Calculated properties

the aqueous cleavage of the Si-N bond of Si(NH2)2F-NHSiH3 (a cluster model of silicon nitride) by H3PO4, no further explicit waters, etchant at 1 mol/L, an alternative to the lowest path found, associative path by ωB97M-V/SMD//B3LYP-D4 (remark: this method missed its lab check; ωB97M-V's Si-N barriers are far below those from measured etch rates) => Gibbs free energy barrier at 25 °C (largest rise from the reactants or any preceding minimum) 53.3 kJ mol⁻¹
the aqueous cleavage of the Ge-Te bond of GeH2(OH)-TeGeH3 (a cluster model of GeTe) by water, 3 further explicit waters, in pure water, direct path with no adduct by ωB97M-V/SMD//B3LYP-D4 (remark: this method missed its lab check) => Gibbs free energy barrier at 25 °C (largest rise from the reactants or any preceding minimum) 67.7 kJ mol⁻¹, log10 of the Eyring rate constant per bond (s⁻¹) in pure water at 25 °C 0.9